| Crystal | Space group | Functional | Remark | Near-Fermi-level density of states (DOS, window half-width ≈ 0.4 eV) [states/eV per atom] |
|---|---|---|---|---|
| Ba2Ir3O8 | C2/m | HSE06 | doubtful: the average over energy may be far from the value at the Fermi level itself, and can even change the other way | 0.220 |